Simulation summary

formula  case  method  remark  result
isolated system of one neutral lithium atom and one neutral chlorine atom  lowest-energy electronic solution found, vs. two non-interacting atoms  scalar-relativistic MP2  not checked against measurements  pair potential V(r) at r = 0.4 Å 306.4 eV; pair potential V(r) at r = 0.45 Å 224.0 eV; pair potential V(r) at r = 0.5 Å 166.4 eV; pair potential V(r) at r = 0.6 Å 97.06 eV; pair potential V(r) at r = 0.7 Å 61.35 eV; pair potential V(r) at r = 0.8 Å 41.75 eV
first intermediate in the aqueous cleavage of the Si-N bond of Si(NH2)(OH)2-NH2 (a cluster model of silicon nitride) by HF with H3O⁺  3 further explicit waters, etchant at 1 mol/L, its parts already together, associative path; at this point: adduct  ωB97M-V/SMD//B3LYP-D4  -  Wiberg bond order between the central Si and the leaving N 0.46; central Si atomic charge (IAO) 1.87 e; net atomic charge of the leaving N from IAO population analysis -0.77 e
reaction of adsorbed Ta(NH)Br₃ with adsorbed H to form adsorbed Ta(NH)Br₂ and HBr on the N-terminated (101̄1) surface of ε-TaN  -  rev-vdW-DF2  this method puts whole depositions too far uphill  energy of reaction with all species adsorbed separately 1.67 eV
SiCl₃CH₃* → SiCl₂CH₃* + Cl* on W(110)  -  harmonic transition-state theory on RPBE//rev-vdW-DF2  -  log10 of the reverse reaction rate per site in s⁻¹ at unit coverages and 300 °C -8.9; log10 of the probability of reaction per surface impingement from the gas at 300 °C -11.6